Simulation summary

Ca2Bi2O4IBr in Pm, No. 6; MACE-MPA-0+D3(BJ) (machine-learned potential); energy of mixing ΔE_mix (reference states: CaBiO2I and CaBiO2Br, both in space group Cmcm): 6.284 meV atom⁻¹